Relaxed structures from a DFT study of interstitial H near the interface of HfO2/SiO2 on Si0.75Ge0.25(001) strained to Si

They can include metastable forms and reference structures, such as a clean host or a free molecule. Learned potentials proposed many of the starting structures, and made any amorphous part.

A periodic cell (Ge44H9Hf66O260Si200, charge -1), relaxed in HSE06:
579
Lattice="10.8885 10.8885 0 -10.8885 10.8885 0 1.0626 -0.3853 38.1647" pbc="T T T"
O -2.567 8.126 0.138
O -8.042 13.643 0.087
O 2.846 13.643 0.087
O -2.567 19.015 0.14
Si -1.41 9.266 0.215
Si -6.844 14.742 0.239
Si 4.045 14.743 0.235
Si -1.41 20.154 0.216
Si 1.599 1.741 0.341
Si 2.002 7.061 0.304
Si -6.818 9.387 0.292
Si 4.072 9.386 0.294
Si 1.599 12.629 0.34
Si 2 17.95 0.303
Si -3.68 6.981 0.413
Si -3.679 17.869 0.416
Si -1.752 3.56 0.506
Si -3.395 12.684 0.511
Si 7.495 12.683 0.51
Si -1.754 14.449 0.507
Si 0.249 8.138 1.514
Si 0.25 19.028 1.515
Si 3.062 5.499 1.647
Ge -5.298 8.181 1.641
Ge 5.591 8.18 1.644
Ge -8.06 10.941 1.558
Si -2.381 10.931 1.648
Ge 2.828 10.94 1.557
Si 8.509 10.931 1.649
Si -5.215 13.661 1.629
Si 5.674 13.662 1.624
Si 3.062 16.388 1.644
Ge -2.583 5.385 1.744
Ge -2.583 16.272 1.748
Ge 0.067 2.754 1.773
Ge 0.066 13.641 1.772
Si -6.594 12.258 2.948
Si 4.296 12.26 2.943
Ge 1.553 4.209 3.01
Si -1.074 6.783 2.962
Si -9.371 9.524 2.983
Si 1.518 9.522 2.982
Ge -3.874 9.61 2.984
Ge 7.016 9.61 2.986
Ge 1.552 15.099 3.005
Si -1.073 17.672 2.964
Si -3.976 4.092 3.142
Si -6.556 6.8 3.11
Si 4.333 6.798 3.115
Si -3.978 14.982 3.147
Si -1.121 1.288 3.179
Si -1.125 12.177 3.18
Si -2.542 2.714 4.427
Si 0.193 5.505 4.444
Si -7.976 8.199 4.373
Ge -2.482 8.151 4.351
Si 2.91 8.196 4.375
Si -5.279 10.928 4.385
Si 5.611 10.934 4.381
Ge -7.956 13.619 4.367
Si -2.547 13.6 4.432
Ge 2.931 13.618 4.361
Si 0.198 16.394 4.443
Ge -2.481 19.039 4.354
Si -5.243 5.471 4.517
Si -10.629 10.844 4.482
Si 0.255 10.841 4.478
Si -5.244 16.359 4.526
Si -1.155 4.089 5.785
Si 4.256 4.102 5.794
Si -3.851 6.826 5.823
Si 1.563 6.848 5.755
Si 7.04 6.828 5.828
Si -6.61 9.55 5.773
Si -1.148 9.515 5.777
Si 4.283 9.553 5.765
Si -9.3 12.254 5.815
Si -3.92 12.257 5.758
Si 1.584 12.253 5.808
Si 6.979 12.257 5.753
Si -1.158 14.984 5.781
Si 4.257 14.991 5.783
Si 1.565 17.744 5.753
Si -1.145 20.404 5.776
Ge -2.537 10.889 7.135
Ge 8.359 10.89 7.138
Ge 5.612 13.606 7.145
Si 0.219 2.741 7.171
Si -2.484 5.468 7.169
Ge 2.885 5.466 7.167
Ge 0.181 8.145 7.174
Si -5.233 8.194 7.162
Si 5.655 8.205 7.16
Si -7.914 10.939 7.181
Si 2.96 10.926 7.169
Ge -5.291 13.592 7.158
Si 0.203 13.619 7.161
Si -2.481 16.357 7.176
Ge 2.903 16.367 7.158
Ge 0.184 19.037 7.177
Si -1.141 1.366 8.52
Ge -3.891 4.117 8.542
Si -6.573 6.818 8.536
Si 4.309 6.823 8.512
Ge -9.321 9.577 8.545
Ge 1.566 9.564 8.55
Si -1.162 12.26 8.524
Ge -3.899 15.005 8.533
Si 1.538 14.993 8.543
Si 1.573 4.066 8.581
Si -1.168 6.791 8.595
Si -3.888 9.535 8.559
Si 7.013 9.533 8.561
Si -6.634 12.288 8.621
Si 4.292 12.255 8.581
Si -1.168 17.691 8.6
Si 0.164 0.021 9.923
Si 0.209 5.433 9.932
Si -5.262 5.47 9.938
Si 5.648 5.514 9.9
Si -2.529 8.184 9.937
Si -5.211 10.919 9.921
Si 0.139 10.893 9.908
Si 5.689 10.912 9.929
Ge 8.364 13.581 9.946
Si 2.942 13.677 9.893
Si 0.204 16.334 9.945
Si 3.048 2.895 10.001
Ge -7.925 8.174 9.952
Ge 2.964 8.164 9.955
Si 8.368 8.192 9.954
Ge -2.542 13.586 9.956
Si 1.593 1.435 11.084
Si 1.548 12.281 11.125
Si -1.18 4.109 11.277
Si -3.908 6.831 11.274
Si 1.534 6.806 11.317
Si 6.985 6.833 11.279
Si -6.516 9.561 11.283
Si 4.375 9.555 11.282
Si 9.706 9.556 11.342
Si -1.184 15 11.279
Si 4.303 15 11.342
Si 1.558 17.694 11.321
Si -1.198 9.546 11.35
Si -3.892 12.205 11.397
Si 7.002 12.225 11.389
Si 4.556 4.363 11.617
Ge 0.178 2.639 12.522
Ge -7.945 10.998 12.489
Ge 2.953 10.988 12.497
Ge 0.167 13.541 12.539
H 5.518 5.283 12.553
Ge -2.559 5.473 12.674
Si 2.914 5.576 12.739
Ge -5.207 8.187 12.743
Si 0.201 8.185 12.673
Ge 5.675 8.182 12.746
Si 5.655 13.618 12.745
Ge -2.56 16.354 12.682
Si 2.974 16.418 12.692
Si 0.2 19.066 12.677
Si -2.549 10.859 12.799
Si 8.336 10.858 12.795
Si -5.194 13.559 12.809
Ge 1.543 4.06 13.88
Si -9.247 9.589 13.859
Si 1.649 9.587 13.872
Ge 1.562 14.961 13.873
Si 9.769 12.203 14.049
Si -1.151 6.844 14.061
Si -6.607 12.187 14.075
Si -1.122 12.206 14.064
Si 4.284 12.221 14.057
Si 6.978 14.988 14.135
Si -1.151 17.727 14.065
Si 4.217 6.923 14.195
Si -3.89 14.979 14.158
Si 4.231 17.793 14.176
Ge -3.857 9.514 14.344
Ge 7.027 9.518 14.338
Si 2.636 2.489 15.219
Si 0.005 5.194 15.218
Si 2.636 13.386 15.218
Si 0.029 16.097 15.225
Si 0.546 0.172 15.283
Si -2.192 2.962 15.301
Si -7.642 8.756 15.337
Si 0.549 11.063 15.284
Si -2.17 13.867 15.325
Si -5.046 5.749 15.434
Si 5.84 5.751 15.429
Si 3.267 8.779 15.356
Si -5.845 10.394 15.394
Si 5.056 10.434 15.386
Si -2.64 7.818 15.618
Si 8.245 7.823 15.617
O 1.556 1.373 15.734
O 1.565 12.263 15.728
O -1.11 4.105 15.793
O -1.044 14.977 15.813
O -3.825 6.735 15.885
O 7.057 6.746 15.885
H 0.76 5.809 16.33
H 0.799 16.712 16.328
O 3.06 3.283 16.573
O 8.15 13.088 16.643
O 3.058 14.178 16.573
O 0.302 10.252 16.698
O -2.696 13.081 16.667
O 0.301 21.13 16.692
O 2.482 8.668 16.831
H -5.603 10.808 16.807
H 5.306 10.885 16.786
O 2.466 19.525 16.813
O 5.133 5.389 16.861
O 5.134 16.267 16.858
O -1.994 8.058 17.119
O -1.994 18.951 17.118
Si 1.273 9.37 17.669
Si 1.274 20.248 17.66
Si 2.592 3.375 18.11
Si 7.862 13.595 18.146
Si 2.589 14.266 18.111
O -4.412 14.421 18.067
O 6.469 14.416 18.086
O 1.072 3.978 18.233
O -0.846 5.911 18.178
Si -3.021 13.6 18.156
O 1.071 14.868 18.239
O -0.843 16.803 18.172
Si 5.318 4.639 18.263
Si 5.314 15.527 18.269
Si -1.097 7.499 18.353
O 0.329 8.256 18.367
Si -1.1 18.39 18.352
O 0.326 19.148 18.375
O -1.662 3.465 18.633
O 2.669 12.794 18.747
O -1.666 14.365 18.657
O 3.829 4.209 18.778
Si -0.385 4.481 18.799
O -8.926 10.262 18.819
O 1.944 10.267 18.841
O -8.222 12.794 18.752
O 3.824 15.102 18.78
Si -0.384 15.377 18.804
O -3.415 12.383 19.122
O 7.487 12.368 19.106
O -4.953 5.568 19.446
O 5.941 5.561 19.446
Si -8.836 11.636 19.669
Si 2.051 11.646 19.677
O -1.868 7.746 19.791
O -1.871 18.633 19.792
O 0.546 1.245 20.043
O -4.227 10.072 20.136
O 6.657 10.07 20.132
O 0.551 12.159 20.054
O -0.177 4.701 20.377
Si -3.36 11.432 20.407
Si 7.525 11.43 20.403
O -0.171 15.606 20.381
O -1.77 11.135 20.621
O 9.112 11.128 20.628
Si -4.52 5.182 20.958
O -7.979 11.458 21.023
O 2.913 11.467 21.027
Si -4.519 16.069 20.959
Si -0.507 1.017 21.216
O -3.08 4.53 21.25
Si -0.506 11.914 21.219
O -3.079 15.42 21.257
Si -1.698 7.978 21.386
Hf 5.989 8.787 21.447
Si -1.699 18.867 21.385
Hf -4.899 8.789 21.45
O -5.624 15.046 21.597
O 5.263 15.049 21.595
O -4.528 6.652 21.665
O 6.359 6.651 21.665
O 3.235 5.759 21.834
O -0.546 8.94 21.792
O -3.829 12.094 21.796
O 7.051 12.1 21.786
O 3.235 16.649 21.834
O -0.545 19.828 21.79
Hf -1.187 4.453 21.98
Hf -1.184 15.346 21.981
O -0.864 2.401 22.06
O -6.742 8.227 22.05
O 4.146 8.227 22.053
O -0.866 13.294 22.067
O -1.58 6.564 22.231
O -3.049 8.545 22.199
O 7.838 8.546 22.198
O -1.58 17.455 22.234
O 2.839 3.147 22.332
O 1.549 7.707 22.315
O 2.838 14.038 22.335
O 1.55 18.595 22.315
Si 3.874 4.368 22.354
Si 3.874 15.258 22.355
O 0.156 0.274 22.497
Si 3.007 7.188 22.536
O 0.154 11.165 22.498
Si 3.008 18.077 22.536
O -5.478 10.249 22.736
O 5.414 10.247 22.734
Hf -7.767 11.921 22.927
Hf 3.121 11.924 22.933
O 0.376 4.798 23.31
Hf 0.692 9.236 23.295
O 0.377 15.69 23.313
Hf 0.692 20.122 23.295
O -8.299 9.958 23.447
O 2.59 9.958 23.446
Hf -3.323 6.624 23.482
Hf -3.324 17.512 23.482
Hf -4.32 11.731 23.682
Hf 6.568 11.732 23.675
O -6.011 12.816 23.731
O 4.879 12.817 23.73
O 1.577 1.818 23.884
O 1.575 12.708 23.886
O 3.829 4.597 24.009
O -4.43 5.001 23.989
O 3.83 15.487 24.01
O -4.431 15.889 23.99
Hf -0.461 1.54 24.109
O -2.046 4.859 24.109
Hf -0.462 12.43 24.112
O -2.046 15.748 24.111
O 3.338 7.206 24.208
O -5.018 7.599 24.211
O 5.87 7.598 24.213
O -2.493 12.865 24.168
O 8.396 12.866 24.161
O 3.338 18.096 24.209
Hf 1.832 3.827 24.336
Hf -6.451 9.188 24.286
Hf 4.439 9.187 24.283
Hf 1.833 14.717 24.338
O 0.563 7.826 24.824
O 0.563 18.714 24.825
Hf -0.475 6.029 24.886
O -2.174 7.432 24.941
O -0.257 10.609 24.897
O 10.631 10.609 24.896
Hf -0.476 16.918 24.888
O -2.175 18.321 24.942
O -4.677 10.148 25.054
O 6.21 10.151 25.051
Hf 5.031 5.911 25.153
O -7.184 11.214 25.234
O 3.702 11.216 25.232
Hf -3.4 14.49 25.177
Hf 7.489 14.49 25.175
Hf 5.032 16.8 25.153
O 0.106 3.058 25.42
O 0.106 13.949 25.422
O 1.364 5.48 25.614
O 1.364 16.369 25.617
O -4.327 12.56 25.686
O 6.563 12.561 25.683
Hf -6.364 13.069 25.865
Hf 4.526 13.07 25.865
O 2.703 3.003 26.053
O 2.704 13.892 26.053
O -5.315 14.889 26.096
O 5.575 14.89 26.095
Hf 2.146 7.311 26.171
O -7.189 8.768 26.187
O 3.699 8.769 26.184
Hf 2.146 18.2 26.172
O -4.201 6.262 26.492
O 6.687 6.262 26.493
O 3.743 6.02 26.67
O -2.288 9.76 26.68
O 8.601 9.76 26.68
O 3.744 16.908 26.67
O -1.111 5.992 26.764
O -1.112 16.88 26.766
Hf -2.596 7.572 26.941
Hf 8.292 7.573 26.941
Hf 10.52 10.421 26.95
Hf -4.07 10.638 26.913
Hf 6.818 10.639 26.91
O 1.45 0.766 27.019
O 1.273 9.115 27.034
Hf -0.369 10.421 26.95
O 1.45 11.655 27.02
O 1.273 20.003 27.035
O -2.912 3.747 27.071
Hf -7.876 10.464 27.073
Hf 3.013 10.464 27.071
O -2.913 14.636 27.072
O -0.966 1.449 27.205
O -0.967 12.337 27.205
Hf 0.93 2.704 27.32
Hf 0.93 13.593 27.321
O -6.205 11.783 27.51
O 4.686 11.782 27.508
O -4.392 8.819 27.722
O 6.495 8.82 27.721
Hf -4.386 4.911 28.058
Hf -4.386 15.8 28.06
O 1.933 6.894 28.227
O -0.921 7.927 28.18
O 1.935 17.783 28.228
O -0.922 18.815 28.181
O -3.635 12.022 28.341
O 7.253 12.022 28.339
O -0.51 3.907 28.359
O -0.511 14.796 28.361
O 2.234 3.778 28.48
Hf -2.023 13.38 28.541
Hf 8.865 13.38 28.54
O 2.233 14.667 28.48
O -5.989 14.566 28.635
O 4.9 14.564 28.633
Hf 3.37 5.462 28.654
O -2.87 6.166 28.706
Hf 3.371 16.35 28.654
O -2.872 17.055 28.707
Hf -0.939 5.851 28.906
Hf -0.94 16.739 28.907
O -5.679 6.391 29.006
O 5.209 6.393 29.007
O -8.124 9.71 29.037
O 2.766 9.709 29.035
O -0.274 10.32 29.03
O 10.614 10.32 29.029
Hf 0.824 8.502 29.137
Hf 0.823 19.391 29.137
Hf -5.301 12.764 29.362
Hf 5.588 12.763 29.362
O 0.914 1.861 29.519
O 0.914 12.749 29.519
Hf -5.127 8.329 29.552
Hf 5.761 8.33 29.551
O -3.597 14.346 29.57
O 7.291 14.346 29.569
O -5.49 10.479 29.81
O 5.398 10.48 29.811
O -7.165 12.39 30.057
O 3.723 12.39 30.055
O 0.169 6.928 30.27
O 0.169 17.815 30.27
Hf 2.349 2.963 30.362
O -1.628 12.75 30.428
O 9.26 12.75 30.427
Hf 2.349 13.851 30.362
O 2.885 5.097 30.536
O -3.515 8.211 30.534
O 7.372 8.211 30.534
O 2.886 15.985 30.536
Hf -7.285 10.36 30.685
Hf 3.603 10.36 30.684
Hf -0.003 11.365 30.743
Hf 10.886 11.365 30.742
O -1.351 4.637 30.913
O -1.351 15.526 30.914
O 0.894 9.348 31.044
O 0.892 20.236 31.044
O -6.481 8.476 31.056
O 4.408 8.477 31.056
O -5.04 13.375 31.404
O 5.848 13.375 31.402
Hf -2.966 14.119 31.561
Hf 7.923 14.119 31.559
O 1.94 0.835 31.759
O 1.058 3.675 31.824
O 1.94 11.724 31.758
O 1.058 14.564 31.824
Si -0.311 4.483 32.128
Si -3.178 8.399 32.1
Si 7.709 8.399 32.099
Si -0.311 15.372 32.129
O 3.505 3.378 32.22
O -3.82 4.914 32.241
O 3.505 14.266 32.22
O -3.82 15.802 32.243
Hf 0.269 7.855 32.305
Hf 0.268 18.743 32.306
O 2.394 7.203 32.419
O -1.72 7.835 32.354
O -1.014 10.977 32.436
O 9.874 10.977 32.436
O 2.394 18.092 32.419
O -1.721 18.723 32.353
O -3.424 9.942 32.483
O 7.464 9.942 32.483
Hf 2.511 5.177 32.62
Hf 2.512 16.065 32.619
Si -6.064 13.477 32.673
Si 4.824 13.477 32.672
O 0.349 5.8 32.773
O -3.079 12.583 32.791
O 7.809 12.584 32.79
O 0.349 16.688 32.773
O -4.384 7.58 32.913
O 6.504 7.58 32.913
O -7.68 9.83 32.859
O 3.208 9.83 32.858
O -6.643 11.996 33.032
O 4.245 11.996 33.031
O 4.729 5.944 33.102
Hf -6.837 7.943 33.124
Hf 4.052 7.943 33.124
Si -2.481 11.126 33.089
Si 8.408 11.127 33.088
Si -8.151 11.352 33.149
Si 2.737 11.352 33.149
O 4.73 16.832 33.101
O -1.12 3.573 33.235
O -1.12 14.462 33.236
Si -4.511 5.931 33.251
Si 6.377 5.931 33.252
O -5.465 14.187 34.011
O 5.424 14.187 34.009
O 0.291 8.706 34.094
O 0.29 19.595 34.094
O 1.914 0.774 34.463
O 1.914 11.663 34.462
O 2.441 5.193 34.577
O 2.441 16.08 34.577
O -3.703 5.834 34.661
O -2.628 10.944 34.71
O 8.261 10.944 34.709
O -3.704 16.723 34.663
Si -0.908 3.418 34.897
Si -0.909 14.307 34.897
O 3.416 7.599 34.976
O 3.416 18.487 34.975
O 0.618 2.87 35.233
O 0.618 13.759 35.234
O -1.263 4.894 35.432
O -1.628 7.449 35.402
O -2.097 13.372 35.423
O 8.791 13.373 35.422
O -1.264 15.782 35.432
O -1.629 18.337 35.403
O 3.482 2.518 35.486
Si -0.135 8.124 35.529
O 3.482 13.406 35.484
Si -5.782 13.664 35.54
Si 5.106 13.664 35.538
Si -0.136 19.013 35.529
Si 1.952 1.941 35.598
Si -2.405 6.047 35.626
Si 2.44 6.439 35.603
Si 1.952 12.829 35.598
Si -2.405 16.935 35.628
Si 2.44 17.327 35.602
Si -3.086 12.114 35.724
Si 7.802 12.114 35.723
O -4.696 12.44 35.66
O 6.192 12.44 35.66
O 0.934 6.967 35.873
O 0.933 17.854 35.871
O -0.076 9.19 36.78
O -5.45 14.652 36.793
O 5.438 14.653 36.79
O -0.076 20.078 36.781
O 1.866 1.241 37.051
O 2.84 5.868 37.071
O -3.024 5.979 37.12
O 1.867 12.13 37.051
O 2.838 16.757 37.07
O -3.023 16.867 37.123
H -5.109 9.576 37.247
H 5.781 9.574 37.249
O -2.779 11.656 37.228
O 8.111 11.656 37.227
H -0.207 3.607 37.346
H -0.208 14.497 37.347
O -6.867 7.905 37.979
O 4.023 7.904 37.981
